DFT results

[r²SCAN] BaGa2As2 (barium gallium arsenide) in P2/m: heat of formation = -0.79 eV/atom
[r²SCAN] Zr2TiN3 (zirconium titanium nitride) in Immm: heat of formation = -1.89 eV/atom